Calculated properties

Q: What does PET-OMat-S (machine-learned potential) give for Cr3Si-type PtV₃ (+2% isotropic strain within the (001) plane)?
A: The total energy per atom referenced to zero strain is 14.02 meV atom⁻¹ and the direction-averaged in-plane stress σ_ip (positive for tension) is 7.930 GPa.

Task: estimate the DFT-r2SCAN result for BaLaN in P4/nmm, #129.
Answer: density 4.987 g/cm3, average nearest-neighbour interatomic distance 2.903 Å, unit cell dimension a 4.622 Å, lattice constant c 9.048 Å and average nearest-neighbor distance at the 4-coordinate N site 2.456 Å

Q: What does DFT-PBEsol give for CdMnTe₂ in Cm, #8 (+2% isotropic strain within the (001) plane)?
A: The net magnetic moment μ is 0.00 μB/atom.

Q: What does DFT (LDA) give for NbReS₆Ta in Cm, #8?
A: The average volume per atom is 17.9 Å³/atom.

Q: What does PET-OMAD-S (machine-learned potential) give for HfNb2Si2C5 in R3m?
A: The E_form is 0.06 eV/atom.

Task: estimate the SCAN+rVV10 result for BiMnO₃ in Pm-3m, #221.
Answer: N(E) within ~0.2 eV of E_F 0.204 states/eV per atom, spin polarisation of the electronic states near the Fermi level 19.55 % and largest atomic spin magnetic moment 3.570 μ_B
Measurements on BiMnO3 (monoclinic perovskite, C2) find an ordered moment of 3.2 μB (for Mn, 20 K, neutron powder diffraction).

Task: estimate the DFT-PBEsol result for S₂Sc in P2₁/c, #14 (same cell size and shape as YS₂).
Answer: average nearest-neighbour interatomic distance 2.428 Å and average nearest-neighbor distance at the 9-coordinate Sc site 2.871 Å

Task: estimate the DFT-PBEsol result for AlH₆LiRb₂ in Fm-3m, #225.
Answer: electron effective mass 0.46 m_0